{"formula": "substitutional K on the Ti site in amorphous TiB2", "case": "averaged over sites", "xc": "RPBE on r²SCAN geometries", "remark": "not checked against measurements; a learned potential made the glass; sites were chosen for an easy hop of the host's atom", "hopping barrier to a neighbouring vacant Ti site [eV]": 0.64}
{"formula": "substitutional Pd on the Ti site in amorphous Ti38B25N37", "case": "averaged over sites", "xc": "RPBE on r²SCAN geometries", "remark": "not checked against measurements; a learned potential made the glass; sites were chosen for an easy hop of the host's atom", "hopping barrier to a neighbouring vacant Ti site [eV]": 0.64}